First-principles data

At the DFT (PBEsol) level, calcium copper oxide (Ca2CuO3) [Immm] (+1.5% [001] uniaxial strain, lateral dimensions fixed) shows a DOS within ~0.2 eV of EF of 0.120 states/eV per atom, an elastic strain energy of 2.251 meV atom⁻¹ and a tension-positive uniaxial stress of 3.863 GPa.
At the HISS level, the Pd-Cu-Sn compound Pd2CuSn4 [R-3m] (remark: doubtful) shows a DOS within ~0.2 eV of EF of 0.273 states/eV per atom.